* Sr$_{4}$Sb$_{2}$O (I4mm): r²SCAN+rVV10 static ε$_{r}$ 24.6
* CsPbClF2 (P4mm): r²SCAN+rVV10 static ε$_{r}$ 17.4
* NaLaZrO$_{4}$ (Pnma): r²SCAN static ε$_{r}$ 22.1
* ZnC$_{2}$N$_{3}$ (P$\bar{1}$): r²SCAN+rVV10 static ε$_{r}$ 8.1
* KSn$_{2}$SbTe$_{4}$ (R$\bar{3}$m): r²SCAN+rVV10 static ε$_{r}$ 116.4
* KMgP (P4/nmm): r²SCAN static ε$_{r}$ 10.2
* LiRaF$_{3}$ (Pm$\bar{3}$m): r²SCAN+rVV10 static ε$_{r}$ 11.9
* BaICl (Pnma): r²SCAN+rVV10 static ε$_{r}$ 8.4